At the RPBE level, Cu self-diffusion along the Σ5 (001) twist grain boundary in fcc Cu (remark: the same calculation in r2SCAN missed its lab check) shows a vacancy formation energy E<sub>v</sub>^f (Cu) of 0.50 eV and a SIA formation energy of Cu of 0.58 eV.